Calculated properties

| compound | system | functional | remark | result |
|---|---|---|---|---|
| the reaction SiH4* + Br* → SiH3* + HBr* on Si-terminated NbSi2(10-12) | - | rev-vdW-DF2 | not checked against measurements | reaction energy at infinite separation of the adsorbed species 1.25 eV |
| Ge(111), with one H on each top Ge atom | etch step F2(g) → F (on the site's neighbour Ge and a further Ge) + F (on the site's own Ge), with the surface's Ge-Ge parted (the first reaction of F2 near the Ge-Ge back bond of (*Ge)3GeF), 1.25 nm² cell | rev-vdW-DF2//r2SCAN+rVV10 | not checked against measurements | reaction energy ΔEr (product relative to isolated reactants) -4.48 eV |